Crystal & System & Method & Remark & ¹⁷O quadrupole coupling constant (C_Q) [MHz] & EFG asymmetry parameter η \\
\hline
a-InGaZnO$_4$ model prepared by cooling at 270 K/ps & O atom (bonded to 2 In and 1 Ga at 1.90 to 2.24 Å), defect-free, melt-quenched sample 4 & r²SCAN & such values missed their lab check; a learned potential made the glass & 4.75 & 0.57 \\